{"formula": "AuCdCs2I", "sg": "P4/nmm", "case": "6 GPa", "xc": "PET-OMat-S (machine-learned potential)", "lowest Γ-point phonon frequency excluding acoustic modes (imaginary reported as negative) [1/cm]": 14.21}
{"formula": "BiF6Ga", "sg": "R-3", "case": "+1% (11-20) biaxial strain, out-of-plane dimension fixed", "xc": "DFT-PBEsol", "lowest Γ-point phonon frequency excluding acoustic modes (imaginary reported as negative) [1/cm]": 93.91}
{"formula": "hexagonal Si2W", "sg": "P6_222", "case": "(10-10) biaxial strain, ε = +2%", "xc": "optB88-vdW", "lowest Γ-point phonon frequency excluding acoustic modes (imaginary reported as negative) [1/cm]": 127.1}
{"formula": "Cs3LaS6Y2", "sg": "Cm", "case": "lattice fixed to that of Cs3LaSc2S6", "xc": "DFT-PBEsol", "lowest Γ-point phonon frequency excluding acoustic modes (imaginary reported as negative) [1/cm]": 63.54, "ε_∞ (isotropic average)": 5.435, "static refractive index n(0) averaged over directions": 2.331}
{"formula": "MgPd2Zr", "sg": "Fm-3m", "xc": "DFT-PBEsol", "lowest Γ-point phonon frequency excluding acoustic modes (imaginary reported as negative) [1/cm]": 91.44}
{"formula": "BaIn2", "sg": "P6/mmm", "xc": "DFT-r2SCAN", "lowest Γ-point phonon frequency excluding acoustic modes (imaginary reported as negative) [1/cm]": 30.48}
{"formula": "Au2MoPt2", "sg": "P-3m1", "case": "uniaxially strained by -1% along [1-100]", "xc": "DFT-r2SCAN", "lowest Γ-point phonon frequency excluding acoustic modes (imaginary reported as negative) [1/cm]": 25.17}
{"formula": "Al3Ga3Ni4Ta2", "sg": "I4/mmm", "xc": "DFT-PBEsol", "lowest Γ-point phonon frequency excluding acoustic modes (imaginary reported as negative) [1/cm]": 93.39}
{"formula": "Ge4SiSn", "sg": "Imm2", "case": "3 GPa", "xc": "DFT-r2SCAN", "lowest Γ-point phonon frequency excluding acoustic modes (imaginary reported as negative) [1/cm]": 63.12}
{"formula": "Sr4PbSe5", "sg": "I4/m", "case": "on the lattice of Sr4PbS5", "xc": "DFT-PBEsol", "lowest Γ-point phonon frequency excluding acoustic modes (imaginary reported as negative) [1/cm]": 50.31, "ε_∞ (isotropic average)": 7.375, "static refractive index n(0) averaged over directions": 2.716, "linear birefringence (e-ray index minus o-ray index)": 0.337}
{"formula": "L21 Au2InZr", "xc": "AM05", "lowest Γ-point phonon frequency excluding acoustic modes (imaginary reported as negative) [1/cm]": 84.65}
{"formula": "In3Ru", "sg": "P4_2/mnm", "xc": "DFT-r2SCAN", "lowest Γ-point phonon frequency excluding acoustic modes (imaginary reported as negative) [1/cm]": 48.36}
{"formula": "AgCu3In2", "sg": "P3m1", "xc": "DFT-PBEsol", "lowest Γ-point phonon frequency excluding acoustic modes (imaginary reported as negative) [1/cm]": 41.35}
{"formula": "1T-TaSe2", "sg": "P-3m1", "case": "-1.6% uniaxial strain along [11-20]", "xc": "BEEF-vdW", "lowest Γ-point phonon frequency excluding acoustic modes (imaginary reported as negative) [1/cm]": 140.3}
{"formula": "CCuNSe", "sg": "P6_3mc", "case": "lattice fixed to that of CuCNS", "xc": "DFT-PBEsol", "lowest Γ-point phonon frequency excluding acoustic modes (imaginary reported as negative) [1/cm]": -35.04, "ε_∞ (isotropic average)": 5.544, "static refractive index n(0) averaged over directions": 2.355, "linear birefringence (e-ray index minus o-ray index)": 0.534}
{"formula": "Br4ClILa2", "sg": "Amm2", "case": "4 GPa", "xc": "r²SCAN+D4", "lowest Γ-point phonon frequency excluding acoustic modes (imaginary reported as negative) [1/cm]": 61.55, "ε_∞ (isotropic average)": 4.724, "static refractive index n(0) averaged over directions": 2.173}